First-principles data

r²SCAN gives CoCuSn$_2$ (P$\bar{3}$m1) a V/N of 17.6 Å^3/atom.

GGA-PBEsol gives a (100)-oriented surface of Co$_2$Ni$_3$Cu$_2$ (I4mm) (thickness t = 6.1 Å) a surface energy σ of 2.56 J/m2.